Computed values

| crystal | space group | case | functional | remark | result |
|---|---|---|---|---|---|
| triclinic NaLiMnI3Br | P1 | - | DFT (r2SCAN) | - | hole effective mass (harmonic mean over directions) 1.377 mₑ; VRH shear modulus G 2.28 GPa; VRH Young's modulus 6.20 GPa; maximum site-projected spin moment 4.484 μ_B; energy relative to the composition-weighted average of NaLiMnI4 and NaLiMnBr4 in their I-4 forms 1.070 meV atom⁻¹; Poisson's ratio (Hill) 0.362 |
| Ga2SnI6 | R3 | - | GLLB-SC | - | hole effective mass (harmonic mean over directions) 1.325 mₑ |
| orthorhombic Mg3Te2Se | Immm | - | HSE12 | - | hole effective mass (harmonic mean over directions) 0.460 mₑ; VRH shear modulus G 36.61 GPa; VRH Young's modulus 89.95 GPa; energy relative to the composition-weighted average of MgSe and MgTe in their Fm-3m forms 23.88 meV atom⁻¹; Poisson's ratio (Hill) 0.229; longitudinal sound speed in the polycrystalline material 4.720 km s⁻¹ |
| monoclinic Pb3ZnSTe2Se | Pm | - | hybrid DFT (HSE06) | doubtful | hole effective mass (harmonic mean over directions) 0.463 mₑ |
| rhombohedral NaLiCaMgBr6 | R3 | - | OFR2 | - | hole effective mass (harmonic mean over directions) 1.086 mₑ |
| orthorhombic Zr3SnO8 | Immm | - | DFT (r2SCAN) | - | hole effective mass (harmonic mean over directions) 1.856 mₑ; energy relative to the composition-weighted average of SnO2 and ZrO2 in their P42/mnm forms 18.97 meV atom⁻¹ |
| monoclinic K2NiTe2 | C2/m | - | DFT (r2SCAN) | - | hole effective mass (harmonic mean over directions) 2.353 mₑ; VRH shear modulus G 9.88 GPa; VRH Young's modulus 26.31 GPa; Poisson's ratio (Hill) 0.332; longitudinal sound speed in the polycrystalline material 3.072 km s⁻¹; transverse acoustic velocity v_T in polycrystalline form 1.541 km s⁻¹ |
| triclinic Sn2SiGe3Se12 | P1 | - | DFT (PBEsol) | doubtful | hole effective mass (harmonic mean over directions) 0.399 mₑ |
| trigonal As2Se3 | P-3m1 | - | GLLB-SC | - | hole effective mass (harmonic mean over directions) 0.465 mₑ |
| orthorhombic LaLuO2Bi2S4 | Imma | - | r2SCAN+D3(BJ) | - | hole effective mass (harmonic mean over directions) 0.171 mₑ; energy relative to the composition-weighted average of LuOBiS2 and LaOBiS2 in their P4/nmm forms 4.231 meV atom⁻¹ |
| monoclinic ordered GaSe0.75S0.25 | C2/m | two-dimensional (2D) nanosheet, number of layers: 1 | r2SCAN-L | doubtful | hole effective mass (harmonic mean over directions) 3.273 mₑ |
| rhombohedral Cs4MgP2 | R-3m | - | WC | - | hole effective mass (harmonic mean over directions) 1.475 mₑ |